Calculated properties

compound & system & theory & remark & E$_{seg}$ vs. substitutional solute in bulk Mo (E$_{seg}$ < 0: segregation favored) [eV] \\
\hline
Cl at the Σ11 (113)[1$\bar{1}$0] STGB in bcc Mo & Mo-site substitution at the site of greatest compression, GB area per solute 0.99 nm² & r²SCAN & this method missed its lab check; the solute relaxes over 1 Å off that site & -2.14 \\